{"formula": "the reaction SiHCl3* → SiHCl2* + Cl* on Si-terminated NiSi2(111) precovered with 8.7 Cl per nm²", "case": "1.15 nm² cell", "xc": "rev-vdW-DF2", "remark": "this method missed its lab check on clean surfaces' barriers; the surface itself rearranges; the layer rearranges into a higher form than its reference, and a lower one may exist; an adsorbed state may be short-lived; the barrier may be too high, as the path starts above the reactants' lowest state", "reverse activation energy relative to the separately adsorbed products [eV]": 0.98}
{"formula": "an O vacancy with added 2 F near the interface of SiO2 on Si0.75Ge0.25(001) strained to Si", "case": "5.6 Å into the amorphous SiO2 from interface 1", "xc": "r²SCAN", "remark": "one site in one model; its depth differs with its charge; not checked against measurements", "E_pass (vs. F₂ molecules, E_F at Si₀.₇₅Ge₀.₂₅ midgap, exothermic if negative) [eV]": -9.73, "passivation reaction energy (negative if exothermic) from 2 HF, releasing H2 (Fermi level at mid-gap of Si0.75Ge0.25) [eV]": -4.09}
{"formula": "monoclinic hafnium oxide", "sg": "P2₁/c", "case": "N_O–Sc_Hf complex, charge +1, spin 1/2, on the O site with 3 Hf at a mean 2.08 Å, about C1 symmetry, nucleus: Sc with 6 O at 2.05 to 2.26 Å and 1 N at 2.13 Å, part of the defect, 2.13 Å from the atom with the most spin", "xc": "DD-PBE0 on HSE06 geometries", "remark": "not checked against measurements", "e²qQ/h of ⁴⁵Sc [MHz]": 21.8}
{"formula": "AlH(CH₃)₂ adsorbed on Br-precovered (8.6 nm⁻²) Al-terminated Al₃Ti(110)", "case": "supercell area of 1.4 nm²", "xc": "rev-vdW-DF2", "remark": "the surface itself rearranges; the layer rearranges into a lower form than its reference; an adsorbed state may be short-lived; the layer has a lower arrangement that the search missed; may include a further rebuilding of the surface", "sum of net atomic Bader charges over the adsorbate [e]": 0.02, "work function change upon adsorption, ΔΦ [eV]": -0.26, "largest harmonic frequency of the adsorbed species [cm⁻¹]": 3033}
{"formula": "oxygen interstitial (O_i) in amorphous Ga-Zn oxide with Ga:Zn = 5:1", "case": "at a site where it rests at charge 0 as a peroxide ion, with O bonded to Ga at 1.89 Å, and O bonded to Ga at 1.93 Å, Ga at 1.96 Å, Fermi level at the conduction band minimum, against ½O2", "xc": "HSE06", "remark": "a learned potential made the glass; not checked against measurements, and a related check on crystals missed; one site in one model", "energy of formation for charge state -2 [eV]": -1.99}
{"formula": "gaseous C6HF5", "case": "name: pentafluorobenzene", "xc": "G0W0@ωB97X-D3(BJ)//ωB97X-D3(BJ)", "negative of the energy of occupied level 7 relative to vacuum, counted from the highest, degenerate levels grouped [eV]": 16.2, "negative of the energy of occupied level 8 relative to vacuum, counted from the highest, degenerate levels grouped [eV]": 16.7, "negative of the energy of occupied level 9 relative to vacuum, counted from the highest, degenerate levels grouped [eV]": 16.8, "negative of the energy of occupied level 10 relative to vacuum, counted from the highest, degenerate levels grouped [eV]": 17.4, "negative of the energy of occupied level 11 relative to vacuum, counted from the highest, degenerate levels grouped [eV]": 18.0, "negative of the energy of occupied level 12 relative to vacuum, counted from the highest, degenerate levels grouped [eV]": 18.1}
{"formula": "hydrogenated amorphous silicon carbide (SiC:H) with 42% H (modelled as Si40C44H60)", "case": "reaction Si-H + HBr → Si-Br + H2 of one molecule with one Si-H bond, at one 1.48 Å bond picked as typical, with the attacked Si bonded to 1 H and 3 C, and the leaving H to 1 Si", "xc": "r²SCAN+rVV10", "remark": "this method missed its lab check on reaction energies; the glass is a bond-switching model", "reaction energy ΔE (from the isolated molecule and bare glass, byproduct released as gas, negative if favorable) [eV]": -0.37}
{"formula": "bilayer of H-MoSeTe (Se-Mo-Te from the bottom) on H-MoSeTe (Te-Mo-Se from the bottom) midway between AbA BaB and AbA CbC stacking", "case": "stacking sequence read from the bottom up, capital letters denote anions", "xc": "HSE06-D3(BJ) on r²SCAN+rVV10 geometries", "remark": "not checked against measurements; sensitive to the layer spacing, which this method didn't relax", "stacking energy relative to AbA BaB [meV per unit cell]": 30.07}
{"formula": "α-cristobalite SiO₂(101) at a hydroxyl coverage of 4.9 nm⁻² (one OH per silanol Si)", "case": "reaction O-Si(SiCl3)Cl2* + OH → O-Si(SiCl3)Cl(OH)* + Cl (ligand's substitution by a radical; following O-H* + Si2Cl6 → O-Si(SiCl3)Cl2* + HCl; the grafted Si is bonded to one O of the surface; SiCl3 = trichlorosilyl), cell area 1.63 nm²", "xc": "HSE06-D3(BJ)//r²SCAN+rVV10", "remark": "not checked against measurements", "energy change on reactant adsorption (adsorbed minus separated) [eV]": -0.12, "ΔE from infinitely separated reactants to infinitely separated products [eV]": -0.71, "ΔE_rxn (separated reactants → separated products, best site found) [eV]": -0.93, "reaction energy ΔE_r before product desorption, referenced to the separated reactants [eV]": -0.92, "gaseous product desorption energy [eV]": 0.21}
{"formula": "the aqueous oxidation of the Si-H bond of Si(OSiH3)2(SiH3)-H (a cluster model of silicon's native oxide) by H2O2 with F⁻", "case": "3 further explicit waters, etchant at 1 mol/L, its parts already together, multistep oxidation", "xc": "B3LYP-D4/C-PCM", "remark": "this method missed its lab check", "ΔG(lower → upper point) at T = 25 °C using the barrier-determining pair from ωB97M-V [kJ/mol]": 84.1}
{"formula": "amorphous InGaZnO_x (In/Ga/Zn molar ratio 4/1/1)", "case": "Zn atom (bonded to 3 O; to 4 O without the defect; 2.49 Å from the defect) at an O vacancy (charge 0; the missing O was bonded to 3 In and 1 Zn; nearest metals In at 1.9 Å, In at 2.2 Å, Zn at 2.5 Å, In at 2.6 Å and Ga at 3.2 Å)", "xc": "r²SCAN", "remark": "not checked against measurements; a learned potential made the glass; with the core hole its sign may differ", "initial-state Zn 1s core-level binding energy shift relative to the Zn average in the defect-free film [eV]": 0.66, "Zn 1s binding energy shift without final-state effects, relative to the same atom in the absence of the defect [eV]": 0.97}
{"formula": "pristine (111) facet of Pt", "case": "ordered monolayer of the carboxylic acid C7H5F9O2 (R-COOH → RCOO* + ½ H2, R = 1H,1H,2H,2H-perfluorohexyl), molecules packed at 3 per nm², 1 to a cell", "xc": "rev-vdW-DF2", "remark": "this kind of calculation missed its lab check; such changes were mostly too negative", "work function shift relative to the uncoated surface [eV]": -0.08}
{"formula": "CH₃C(CH₃)NCCH₃(ads) on NiAl(100) with Al termination", "xc": "r²SCAN+rVV10//rev-vdW-DF2", "remark": "the same calculation in rev-vdW-DF2 missed its lab check", "ΔE_form with CH₄, NH₃ and H₂ gases as the energy reference [eV]": 4.02}
{"formula": "wurtzite aluminum nitride", "sg": "P6₃mc", "case": "Hf_Al–Vac_N complex, μ_tot(q = 0) = 2 μB, μ_tot(q = -1) = 1 μB", "xc": "r²SCAN", "remark": "such values missed their lab check", "E(q = 0, R_eq of q = -1) − E(q = 0, R_eq of q = 0) [eV]": 0.68, "Huang–Rhys factor in charge state 0, starting from the geometry of charge state -1": 11, "effective phonon energy at charge 0, 0/-1 configuration coordinate [meV]": 51, "E(q = -1, R_eq of q = 0) − E(q = -1, R_eq of q = -1) [eV]": 0.67, "Huang–Rhys factor in charge state -1, starting from the geometry of charge state 0": 11, "effective phonon energy at charge -1, 0/-1 configuration coordinate [meV]": 51}
{"formula": "C_i near the Al₂O₃/4H-SiC(0001) interface", "case": "5.4 Å into the 4H-SiC from interface 2 (4H-SiC C face (000-1) against Al₂O₃), q=+2 bonding 1 C + 2 Si, q=-2 bonding 4 Si", "xc": "HSE06", "remark": "one site in one model; shallow levels aren't counted; the defect moves or rebonds away from this site; its depth differs with its charge", "equilibrium charge state for E_F = E_VBM of 4H-SiC [e]": 2, "q at E_F = E_CBM (4H-SiC) [e]": -2}
{"formula": "luzonite Ga₀.₇₅Al₀.₂₅As", "case": "Re_Ga center, atomically ordered alloy, each species in equilibrium with its pure elemental phase", "xc": "rev-vdW-DF2 with HSE06 band edges", "remark": "not checked against measurements", "ΔH_f (E_F = E_VBM + E_g/2) [eV]": 3.35, "q minimizing the formation energy E_f(q) at E_F = E_g/2 above the VBM [e]": 0.00}
{"formula": "intermediate of the gas-phase abstraction Ta(CH3)3Cl2 + SiCl3 → Ta(CH3)3Cl + SiCl4", "case": "doublet, with both the old and the new bonds, off the path", "xc": "r²SCAN-D4//ωB97X-D3(BJ)", "remark": "not checked against measurements; strong spin-orbit coupling is left out", "H(298 K) − ΣH(free reactants, 298 K) [kJ/mol]": -8.1}
{"formula": "beta-yttrium fluoride", "case": "Pᵢ center", "xc": "G0W0 from r²SCAN + r²SCAN relaxation energies", "remark": "a lower state may be missing; the host's gap may be too narrow; not converged with the cell's size; not checked against measurements", "(1+/0) charge transition level above the VBM [eV]": 6.62, "(0/1-) charge transition level above the VBM [eV]": 7.31, "(1-/3-) charge transition level above the VBM [eV]": 8.70}
{"formula": "ruthenium monosilicide", "sg": "Pm-3m", "case": "vacancy-mediated migration of La, replacing ruthenium, with a ruthenium-site vacancy as its partner", "xc": "optB86b-vdW on r²SCAN geometries", "remark": "not checked against measurements; a lower resting form in this method isn't counted; an upper bound; activation energies built on it missed their lab check", "barrier to long-range 3D migration [eV]": 3.07, "highest saddle-point energy for solute jumps, relative to the most stable solute–vacancy pair [eV]": 0.55}
{"formula": "Si(100)-(2×1) slab fully Cl-capped at the dimers, one Cl per dimer atom", "case": "etch step Cl(g) → Cl (on its neighbour Si), with the surface's Si-Si parted (the first reaction of Cl• near the Si-Si dimer bond of (*O)(*Si)(*SiCl)SiCl; O inserted in one of its back bonds), 1.18 nm² supercell", "xc": "HSE06-D3(BJ)//r²SCAN+rVV10 with a ωB97M-V cluster correction", "remark": "not checked against measurements; without the halogen atom's spin-orbit coupling", "reaction energy relative to the separated reactants [eV]": -1.37}
{"formula": "single carbon atom on a suspended single-layer 1H-MoS₂ membrane with one sulfur atom missing from its upper side", "xc": "rev-vdW-DF2 on r²SCAN+rVV10 geometries", "remark": "r2SCAN+rVV10 missed the one such barrier measured; bonds of the sheet break open; new bonds form within the sheet; partly strain, at r2SCAN+rVV10's lattice constant", "saddle-point energy for passage through the sheet relative to the isolated atom [eV]": -2.63}
{"formula": "reaction Ru(CH2CHCH2)2(cod)* → Ru(CH2CHCH2)2* + cod* on Ru(0001) precovered with 7.5 NH per nm²", "case": "1.59 nm² cell, cod: 1,5-cyclooctadiene", "xc": "harmonic transition-state theory on RPBE//rev-vdW-DF2", "remark": "the layer has a lower arrangement that the search missed; may be too fast, as any rise to the separated fragments isn't counted", "log10 of the reactive sticking probability at 300 °C, assuming no blocking by the layer": -22.5}
{"formula": "overall reaction 5 MoI₄(g) + 3 SiCl₄(g) + 6 H₂(g) ⟶ Mo₅Si₃(s) + 10 I2(g) + 12 HCl(g)", "xc": "ωB97M(2) with measured sublimation enthalpies and rev-vdW-DF2's formation energy of the solid", "remark": "the same calculation in ωB97M-V missed its lab check", "Δ_rH(298 K) [eV]": 9.53}
{"formula": "pristine aluminum (111) substrate", "case": "Co atom (in C12H10Co2O6; bonded to 5 C and Co, and to Al of the surface; one of 2 alike) of reacted dicobalt hexacarbonyl tert-butylacetylene (rearranged), areal coverage of 0.91 per square nanometer", "xc": "r²SCAN on r²SCAN+rVV10 geometries", "remark": "other products may be lower", "Bader charge on Co in the ground state [e]": 0.36, "Bader charge of Co with the core hole (hole charge included) [e]": 0.26, "extra electrons in the adsorbate's Bader volumes with the core hole relative to the ground state (overestimate of charge transfer)": 0.87}